{"formula": "Br1 Cl1 Cu1 O2 Sr2", "sg": "I4mm, No. 107", "case": "K dopant on a Sr site (site 1 of 2), on 1 of 10 sublattice sites", "xc": "PBEsol", "density of states N(E) averaged over approximately E_F ± 0.4 eV [states/eV per atom]": 0.205}